Computed values

r²SCAN gives Be2SiS2Br4 (Fdd2) a mean atomic volume of 24 Å³ per atom.

r²SCAN gives ordered AlSe0.5S0.5 (R3m) a mean atomic volume of 24 Å³ per atom.

r²SCAN gives the rhodium cobalt germanide Rh2CoGe (Fm-3m) a mean atomic volume of 13 Å³ per atom.

r²SCAN predicts that Co4GeB (Pnma) has a mean atomic volume of 10 Å³ per atom.

r²SCAN predicts that intermetallic Au2In3 (P6_3/mmc) has a mean atomic volume of 23 Å³ per atom.

r²SCAN gives CaNiAs2 (Cmcm) a mean atomic volume of 19 Å³ per atom.

r²SCAN predicts that the cobalt germanide Co4Ge (R-3m) has a mean atomic volume of 11 Å³ per atom.

r²SCAN predicts that Ta3C2As2 (R-3m) has a mean atomic volume of 14 Å³ per atom.

r²SCAN predicts that BaTaSbO6 (P312) has a mean atomic volume of 16 Å³ per atom.

r²SCAN+U predicts that Cu3Ge2Nb2O12 (P1) has a mean atomic volume of 11 Å³ per atom.

r²SCAN+U gives NiAl2O4 (Imma) a mean atomic volume of 9 Å³ per atom.

r²SCAN predicts that the palladium hafnium oxide PdHf7O16 (Cc) has a mean atomic volume of 11 Å³ per atom.

r²SCAN predicts that Ti2PSe2 (R-3m) has a mean atomic volume of 20 Å³ per atom.

r²SCAN predicts that the lanthanum manganese silicide La3MnSi5 (P-62m) has a mean atomic volume of 22 Å³ per atom.

HSE06+D3 predicts that the cesium yttrium zinc telluride CsYZn2Te4 (P-3m1) has a mean atomic volume of 32 Å³ per atom.

r²SCAN gives MgWSiN4 (I-4) a mean atomic volume of 13 Å³ per atom.